Calculations on Ba2CrMnO6 (P-3m1) (-1% biaxial strain in the (0001) plane) with PBE yield a net magnetic moment μ of 0.38 Bohr magnetons per atom. With WC, we obtain for Cu2GaAlTe4 (No. 82) (remark: doubtful) a CBM effective mass of 0.07 mₑ. Calculations on LiAg3 (No. 139) with SevenNet-l3i5 (machine-learned potential) yield an E_f of -0.15 eV atom⁻¹. Calculations on TaHfC2 (No. 187) with PET-OMat-S (machine-learned potential) yield a wavenumber of the lowest-lying optical phonon at the Brillouin zone centre (negative if imaginary) of 160.1 cm-1.